First-principles data

Q: What does GGA-PBE give for the O4 Ru1 Ti1 (010) surface (Cmmm) (film thickness 13.3 Å)?
A: The surface energy per unit area is 0.49 J/m².

Q: What does GGA-PBEsol give for Al1 In2 N5 Sc2 (C2/m) (remark: without LO-TO splitting)?
A: The highest optical phonon frequency at Γ is 626 cm⁻¹.

Task: estimate the GGA-PBE result for a sheet of Pd3SeS5.
Answer: theoretical band gap 1.18 eV

Q: What does PBE+D3(BJ) give for Al3 Ga1 Mg1 O8 Zn1 (R3m)?
A: The mixing energy relative to Zn<sub>2</sub>GaAl<sub>3</sub>O<sub>8</sub> and Mg<sub>2</sub>GaAl<sub>3</sub>O<sub>8</sub> in the R-3m structure is -1.532 meV/atom.